Simulation summary

We ran MACE-MPA-0 (machine-learned potential) on La3Au2 (space group Fmmm, #69) and found that its elastic stiffness c44 is 18.15 GPa, its Poisson's ratio (Voigt–Reuss–Hill average) is 0.331, its polycrystalline longitudinal sound velocity is 2.779 km/s, its transverse acoustic velocity vT in polycrystalline form is 1.398 km/s and its Debye temperature from elastic constants is 151.9 K.
When wurtzite CdTe (space group P63mc) is calculated with DFT (LDA), the elastic stiffness c44 is 11.27 GPa, the Poisson's ratio (Voigt–Reuss–Hill average) is 0.365, the polycrystalline longitudinal sound velocity is 3.277 km/s, the transverse acoustic velocity vT in polycrystalline form is 1.510 km/s and the Debye temperature from elastic constants is 157.1 K. When CdTe (F-43m) is measured, the Debye temperature is 160 K (calorimetric, limit T to 0 K). When CdTe (zincblende, F-43m) is measured, the Poisson's ratio is 0.41, the longitudinal speed of sound is 3.4 km/s (300 K) and the transverse speed of sound is 1.7 km/s (300 K).
We ran SevenNet-l3i5 (machine-learned potential) on InAlAsSb (space group P3m1) and found that its elastic stiffness c44 is 16.78 GPa, its Poisson's ratio (Voigt–Reuss–Hill average) is 0.323, its polycrystalline longitudinal sound velocity is 3.997 km/s, its transverse acoustic velocity vT in polycrystalline form is 2.044 km/s and its Debye temperature from elastic constants is 219.7 K.
When SrTiF6 (space group R-3m) is calculated with PET-MAD-S 1.6+D3(BJ) (machine-learned potential), the elastic stiffness c44 is 21.64 GPa, the Poisson's ratio (Voigt–Reuss–Hill average) is 0.335, the polycrystalline longitudinal sound velocity is 5.020 km/s, the transverse acoustic velocity vT in polycrystalline form is 2.502 km/s and the Debye temperature from elastic constants is 357.9 K.
When double perovskite La2FeCoO6 (space group R-3, #148) is calculated with DFT (PBEsol), the elastic stiffness c44 is 72.11 GPa, the largest local spin magnetic moment μ_spin is 3.458 μB, the Poisson's ratio (Voigt–Reuss–Hill average) is 0.355, the polycrystalline longitudinal sound velocity is 6.149 km/s, the transverse acoustic velocity vT in polycrystalline form is 2.916 km/s and the Debye temperature from elastic constants is 437.2 K.
When ordered Mg0.5Hg0.5SiP2 (space group I-4, #82) is calculated with PET-OMAD-S+D3(BJ) (machine-learned potential), the elastic stiffness c44 is 46.66 GPa, the Poisson's ratio (Voigt–Reuss–Hill average) is 0.321, the polycrystalline longitudinal sound velocity is 5.603 km/s, the transverse acoustic velocity vT in polycrystalline form is 2.879 km/s and the Debye temperature from elastic constants is 352.6 K.
When ZrPd2Al5 (space group I4/mmm, #139) is calculated with MACE-MPA-0 (machine-learned potential), the elastic stiffness c44 is 85.32 GPa, the Poisson's ratio (Voigt–Reuss–Hill average) is 0.267, the polycrystalline longitudinal sound velocity is 6.407 km/s, the transverse acoustic velocity vT in polycrystalline form is 3.611 km/s and the Debye temperature from elastic constants is 475.5 K.
We ran PET-OMat-S (machine-learned potential) on W5RuIr4 (space group P4/mmm, #123) and found that its elastic stiffness c44 is 201.6 GPa, its Poisson's ratio (Voigt–Reuss–Hill average) is 0.276, its polycrystalline longitudinal sound velocity is 5.266 km/s, its transverse acoustic velocity vT in polycrystalline form is 2.931 km/s and its Debye temperature from elastic constants is 392.7 K.